DFT results

the Sc-Zr compound Sc7Zr2 (space group P-31m, #162) was studied in DFT-r2SCAN, where its resistivity times mean free path along worst axis equals 28.5 ×10⁻¹⁶ Ω m².
Within DFT-r2SCAN, LaAu2Zn5 (space group Immm) is found to have a resistivity times mean free path along worst axis of 17.6 ×10⁻¹⁶ Ω m².